Simulation summary

Q: What does DFT (PBEsol) give for a Zr_Cu center in khatyrkite (copper dialuminide) (remark: not checked against measurements)?
A: The lowest principal value of the force dipole tensor (positive when it dilates the crystal) is 2.8 eV, the intermediate eigenvalue of the elastic dipole tensor (positive for lattice expansion) is 12.9 eV and the P1 (elastic dipole principal values ordered P1 ≥ P2 ≥ P3, positive for dilatation of the crystal) is 22.1 eV.

Task: estimate the r2SCAN meta-GGA result for B_Si-B_Si in beta-silicon nitride (No. 176) (in its lowest form at each charge) (remark: the supercell may bias an open shell's anisotropy; not checked against measurements).
Answer: lowest diagonal component of the elastic dipole tensor in its principal axes, for charge state -1 and a Fermi level at the valence band edge (positive if it swells the crystal) -25.2 eV, P2 (principal elastic dipole components ordered P1 ≤ P2 ≤ P3, positive = expansive), q = -1, EF = E_VBM -19.7 eV and P1 in the -1 charge state for EF = Ev (elastic dipole principal values ordered P1 ≥ P2 ≥ P3, positive for dilatation of the crystal) -18.2 eV

Q: What does r2SCAN meta-GGA give for a Ru_i center in ferroelectric orthorhombic hafnium oxide (in the lowest form on its migration path) (remark: a rival form or path lies close; not checked against measurements)?
A: The lowest diagonal component of the elastic dipole tensor in its principal axes, for charge state +2 and a Fermi level at the valence band edge (positive if it swells the crystal) is 20.7 eV, the P2 (principal elastic dipole components ordered P1 ≤ P2 ≤ P3, positive = expansive), q = +2, EF = E_VBM is 24.3 eV and the P1 in the +2 charge state for EF = Ev (elastic dipole principal values ordered P1 ≥ P2 ≥ P3, positive for dilatation of the crystal) is 40.4 eV.

Q: What does r2SCAN meta-GGA give for an O_Ge center in germanium-I (in its lowest form at each charge)?
A: The lowest diagonal component of the elastic dipole tensor in its principal axes, for charge state -1 and a Fermi level at the valence band edge (positive if it swells the crystal) is -12.2 eV, the P2 (principal elastic dipole components ordered P1 ≤ P2 ≤ P3, positive = expansive), q = -1, EF = E_VBM is -5.0 eV and the P1 in the -1 charge state for EF = Ev (elastic dipole principal values ordered P1 ≥ P2 ≥ P3, positive for dilatation of the crystal) is 2.9 eV.

Task: estimate the r2SCAN meta-GGA result for N_i-N_i in 2H-aluminum nitride (in its lowest form at each charge) (remark: not checked against measurements).
Answer: lowest diagonal component of the elastic dipole tensor in its principal axes, for charge state +2 and a Fermi level at the valence band edge (positive if it swells the crystal) 16.0 eV, P2 (principal elastic dipole components ordered P1 ≤ P2 ≤ P3, positive = expansive), q = +2, EF = E_VBM 24.5 eV and P1 in the +2 charge state for EF = Ev (elastic dipole principal values ordered P1 ≥ P2 ≥ P3, positive for dilatation of the crystal) 34.2 eV

Task: estimate the DD-r²SCAN result for a Ta_Si center in c-silicon (in its lowest form at each charge).
Answer: lowest diagonal component of the elastic dipole tensor in its principal axes, for charge state +1 and a Fermi level at the valence band edge (positive if it swells the crystal) -10.6 eV, P2 (principal elastic dipole components ordered P1 ≤ P2 ≤ P3, positive = expansive), q = +1, EF = E_VBM 6.5 eV and P1 in the +1 charge state for EF = Ev (elastic dipole principal values ordered P1 ≥ P2 ≥ P3, positive for dilatation of the crystal) 6.5 eV

Task: estimate the DFT (PBEsol) result for a Zr_i center in low quartz (silica) (in the lowest form on its migration path) (remark: the supercell may bias an open shell's anisotropy; not checked against measurements).
Answer: lowest diagonal component of the elastic dipole tensor in its principal axes, for charge state +2 and a Fermi level at the valence band edge (positive if it swells the crystal) -1.0 eV, P2 (principal elastic dipole components ordered P1 ≤ P2 ≤ P3, positive = expansive), q = +2, EF = E_VBM 0.4 eV and P1 in the +2 charge state for EF = Ev (elastic dipole principal values ordered P1 ≥ P2 ≥ P3, positive for dilatation of the crystal) 6.0 eV

Task: estimate the HSE06 hybrid DFT result for V_C-V_Si in 3C-silicon carbide (in its lowest form at each charge) (remark: not checked against measurements).
Answer: lowest diagonal component of the elastic dipole tensor in its principal axes, for charge state -1 and a Fermi level at the valence band edge (positive if it swells the crystal) -7.4 eV, P2 (principal elastic dipole components ordered P1 ≤ P2 ≤ P3, positive = expansive), q = -1, EF = E_VBM 0.5 eV and P1 in the -1 charge state for EF = Ev (elastic dipole principal values ordered P1 ≥ P2 ≥ P3, positive for dilatation of the crystal) 1.6 eV

Q: What does HSEsol give for a Li_Ga center in beta-gallium oxide (No. 12) (in its lowest form at each charge) (remark: the supercell may bias an open shell's anisotropy; not checked against measurements)?
A: The lowest eigenvalue of the elastic dipole tensor in charge state 0 (positive for lattice expansion) is 0.1 eV, the P2 (q = 0), elastic dipole tensor eigenvalue with P1 ≤ P2 ≤ P3 (positive for expansion) is 2.2 eV and the largest principal value of the elastic dipole tensor in charge state 0 (positive for lattice expansion) is 5.3 eV.

Task: estimate the HSE06 hybrid DFT result for a Na_Ga center in wurtzite gallium nitride (in its lowest form at each charge) (remark: not checked against measurements).
Answer: lowest diagonal component of the elastic dipole tensor in its principal axes, for charge state -2 and a Fermi level at the valence band edge (positive if it swells the crystal) 9.8 eV, P2 (principal elastic dipole components ordered P1 ≤ P2 ≤ P3, positive = expansive), q = -2, EF = E_VBM 9.8 eV and P1 in the -2 charge state for EF = Ev (elastic dipole principal values ordered P1 ≥ P2 ≥ P3, positive for dilatation of the crystal) 12.0 eV

Q: What does r2SCAN meta-GGA give for F_O-V_Zn in wurtzite zinc oxide (No. 186) (in its lowest form at each charge) (remark: not checked against measurements)?
A: The lowest diagonal component of the elastic dipole tensor in its principal axes, for charge state -1 and a Fermi level at the valence band edge (positive if it swells the crystal) is 1.1 eV, the P2 (principal elastic dipole components ordered P1 ≤ P2 ≤ P3, positive = expansive), q = -1, EF = E_VBM is 1.5 eV and the P1 in the -1 charge state for EF = Ev (elastic dipole principal values ordered P1 ≥ P2 ≥ P3, positive for dilatation of the crystal) is 2.5 eV.

Task: estimate the DD-r²SCAN result for a Zr_Al center in corundum (alumina) (in its lowest form at each charge) (remark: not checked against measurements).
Answer: lowest diagonal component of the elastic dipole tensor in its principal axes, for charge state +1 and a Fermi level at the valence band edge (positive if it swells the crystal) 17.0 eV, P2 (principal elastic dipole components ordered P1 ≤ P2 ≤ P3, positive = expansive), q = +1, EF = E_VBM 17.0 eV and P1 in the +1 charge state for EF = Ev (elastic dipole principal values ordered P1 ≥ P2 ≥ P3, positive for dilatation of the crystal) 19.6 eV

Task: estimate the DFT (PBEsol) result for Zn on Ti's site next to a vacancy of Ti in rock-salt TiN (Fm-3m) (in the lowest form on its migration path) (remark: a rival form or path lies close; not checked against measurements).
Answer: lowest principal value of the force dipole tensor (positive when it dilates the crystal) -6.2 eV, intermediate eigenvalue of the elastic dipole tensor (positive for lattice expansion) -3.1 eV and P1 (elastic dipole principal values ordered P1 ≥ P2 ≥ P3, positive for dilatation of the crystal) -3.1 eV

Q: What does HSE06 hybrid DFT give for a F_i center in A-type lanthanum oxide (in the lowest form on its migration path) (remark: not checked against measurements)?
A: The lowest diagonal component of the elastic dipole tensor in its principal axes, for charge state -1 and a Fermi level at the valence band edge (positive if it swells the crystal) is 1.8 eV, the P2 (principal elastic dipole components ordered P1 ≤ P2 ≤ P3, positive = expansive), q = -1, EF = E_VBM is 6.8 eV and the P1 in the -1 charge state for EF = Ev (elastic dipole principal values ordered P1 ≥ P2 ≥ P3, positive for dilatation of the crystal) is 6.8 eV.

Q: What does DD-r²SCAN give for a Sn_Y center in bixbyite yttrium oxide (in its lowest form at each charge) (remark: not checked against measurements)?
A: The lowest diagonal component of the elastic dipole tensor in its principal axes, for charge state +1 and a Fermi level at the valence band edge (positive if it swells the crystal) is -9.4 eV, the P2 (principal elastic dipole components ordered P1 ≤ P2 ≤ P3, positive = expansive), q = +1, EF = E_VBM is -9.4 eV and the P1 in the +1 charge state for EF = Ev (elastic dipole principal values ordered P1 ≥ P2 ≥ P3, positive for dilatation of the crystal) is -7.0 eV.

Q: What does HSE06 hybrid DFT give for a Cu_i center in sinoite (disilicon dinitride oxide) (in the lowest form on its migration path) (remark: not checked against measurements)?
A: The lowest diagonal component of the elastic dipole tensor in its principal axes, for charge state +1 and a Fermi level at the valence band edge (positive if it swells the crystal) is -6.9 eV, the P2 (principal elastic dipole components ordered P1 ≤ P2 ≤ P3, positive = expansive), q = +1, EF = E_VBM is -6.4 eV and the P1 in the +1 charge state for EF = Ev (elastic dipole principal values ordered P1 ≥ P2 ≥ P3, positive for dilatation of the crystal) is -4.7 eV.

Q: What does HSE06 hybrid DFT give for a Sr_Hf center in HZO (HfZrO4) (No. 7) (an ordered alloy, in its lowest form at each charge) (remark: not checked against measurements)?
A: The lowest eigenvalue of the elastic dipole tensor in charge state 0 (positive for lattice expansion) is 15.6 eV, the P2 (q = 0), elastic dipole tensor eigenvalue with P1 ≤ P2 ≤ P3 (positive for expansion) is 18.4 eV and the largest principal value of the elastic dipole tensor in charge state 0 (positive for lattice expansion) is 25.8 eV.

Task: estimate the DD-r²SCAN result for vanadium (V, which isn't a vacancy) on Ga's site in InGaZnO4 (P2/m) (with its cations ordered, in its lowest form at each charge) (remark: the supercell may bias an open shell's anisotropy; not checked against measurements).
Answer: lowest diagonal component of the elastic dipole tensor in its principal axes, for charge state +1 and a Fermi level at the valence band edge (positive if it swells the crystal) -1.0 eV, P2 (principal elastic dipole components ordered P1 ≤ P2 ≤ P3, positive = expansive), q = +1, EF = E_VBM 1.1 eV and P1 in the +1 charge state for EF = Ev (elastic dipole principal values ordered P1 ≥ P2 ≥ P3, positive for dilatation of the crystal) 6.5 eV

Q: What does RPBE give for a Ta_Ti center in α-titanium (remark: the same calculation in PBEsol missed its lab check)?
A: The lowest principal value of the force dipole tensor (positive when it dilates the crystal) is 0.3 eV, the intermediate eigenvalue of the elastic dipole tensor (positive for lattice expansion) is 0.3 eV and the P1 (elastic dipole principal values ordered P1 ≥ P2 ≥ P3, positive for dilatation of the crystal) is 1.4 eV.

Q: What does DFT (PBEsol) give for Co_W-V_W in body-centered cubic tungsten (in the lowest form on its migration path) (remark: this method missed its lab check)?
A: The lowest principal value of the force dipole tensor (positive when it dilates the crystal) is -19.3 eV, the intermediate eigenvalue of the elastic dipole tensor (positive for lattice expansion) is -19.3 eV and the P1 (elastic dipole principal values ordered P1 ≥ P2 ≥ P3, positive for dilatation of the crystal) is -19.0 eV.

Q: What does HSE06 hybrid DFT give for P_Ge-P_Si in zinc blende SiGe (an ordered alloy, in its lowest form at each charge) (remark: not checked against measurements)?
A: The lowest eigenvalue of the elastic dipole tensor in charge state 0 (positive for lattice expansion) is -7.2 eV, the P2 (q = 0), elastic dipole tensor eigenvalue with P1 ≤ P2 ≤ P3 (positive for expansion) is -7.2 eV and the largest principal value of the elastic dipole tensor in charge state 0 (positive for lattice expansion) is 11.7 eV.

Q: What does DD-r²SCAN give for V_La-V_O in rhombohedral perovskite lanthanum aluminate (in its lowest form at each charge) (remark: rough, as the host's stress is far from linear; the supercell may bias an open shell's anisotropy; not checked against measurements)?
A: The lowest eigenvalue of the elastic dipole tensor in charge state 0 (positive for lattice expansion) is -3.0 eV, the P2 (q = 0), elastic dipole tensor eigenvalue with P1 ≤ P2 ≤ P3 (positive for expansion) is -0.1 eV and the largest principal value of the elastic dipole tensor in charge state 0 (positive for lattice expansion) is 1.8 eV.